formula & system & functional & remark & thermodynamic transition level ε(+1/0) relative to the 4H-SiC valence band maximum [eV] & thermodynamic transition level ε(0/-1) relative to the 4H-SiC valence band maximum [eV] \\
\hline
C on Si's site with added H near the interface of nitrided SiO2 on 4H-SiC(11-20) & d = 0.9 Å into 4H-SiC from interface 1 & HISS & one site in one model; the passivant doesn't stay bonded at the defect; the same calculation in HSE06 missed its lab check & 2.41 & 2.75 \\